Calculated properties

With GGA-PBE, we obtain for a sheet of WMoS4 (on the lattice of WMoSe4) a computed direct band gap of 1.309 eV.
With GGA-PBE, we obtain for Ga5P2As2Sb (space group R3m) (+3% biaxial strain in the (0001) plane, other dimensions held) an avg. NN distance rNN of 2.479 Å, a min. As–1NN distance of 2.508 Å and a longest As–X distance (X = first-shell neighbor) of 2.547 Å.